According to r2SCAN ΔSCF, a metal with a share of the trapped electrons at interstitial H (charge -1; with two electrons trapped on metals) in amorphous Ga-Zn oxide (Ga:Zn = 1:2) (remark: not checked against measurements; a learned potential made the glass; some sites may ionize in a larger cell; most sites include a lasting rearrangement of the glass; most sites are probably less stable than at charge +1) has a Zn 2p ΔBE spread (1σ over the 38 selected sites that are Zn) of 0.31 eV.

According to r2SCAN ΔSCF, the nearest metal to an H on metal at an O vacancy holding one H (charge +1) in a-GaZnO (Ga:Zn = 1:1) (remark: not checked against measurements; a learned potential made the glass; some sites include a lasting rearrangement of the glass) has a Zn 2p ΔBE spread (1σ over the 10 selected sites that are Zn) of 0.25 eV.

According to HSE06 ΔSCF on r2SCAN geometries, the nearest metal to an H on metal at an O vacancy holding two H (charge +2) in a-InZnO (In:Zn = 1:3) (remark: not checked against measurements; a learned potential made the glass) has a Zn 2p ΔBE spread (1σ over the 5 selected sites that are Zn) of 0.29 eV.